DFT results

a Si vacancy near the interface of pseudomorphic Si on Si0.75Ge0.25(001), 7.4 Å into the Si from interface 1, at a site bonded to 4 Si | HSE (remark: one site in one model; one charge is only metastable; this method missed its lab check) | trap energy ET − Ev in Si0.75Ge0.25 band-edge reference, vertical transition +1 → 0: 0.08 eV | structural relaxation energy after vertical charging, q = +1 to q = 0: 0.13 eV | ΔQ = (Σ mi ΔR_i²)^½ between charge states +1 and 0: 5.5 amu^½ Å